First-principles data

O vacancy near the interface of orthorhombic Hf0.5Zr0.5O2(100) on amorphous Al2O3, 5.1 Å from interface 2 in a-Al2O3, coordinated by 3 Al / HSE06 (remark: one site in one model; this method missed its lab check) / isotropic Al-27 hyperfine coupling of the atom with the most spin (charge state +1) 718.3 MHz